Formula, Symmetry, Method, Remark, Result
WZr2TiN4, Pmm2, MS2, -, calculated energy band gap 0.0 eV
rhombohedral ordered Ba0.5Ca0.5S, #166, r2SCANh, -, calculated energy band gap 3.1 eV
trigonal Sc2HfN3, #164, r²SCAN, -, average volume per atom 11 Å^3/atom
tetragonal Ti4Cr4C3N, #107, GGA-PBEsol, -, average volume per atom 10 Å^3/atom
tetragonal ordered BeSn0.5Si0.5P2, #82, r²SCAN, -, formation energy per atom -0.4 eV per atom
cubic Sr2AuAs, #225, LDA, without LO-TO splitting, highest-frequency Γ mode without LO–TO splitting 132 1/cm
orthorhombic Ba2Pt2RhAuB4, #21, LDA, -, average volume per atom 17 Å^3/atom
cubic V3Ni, #223, HSE, -, electronic density of states near the Fermi level (within about 0.2 eV) 0.766 states/eV per atom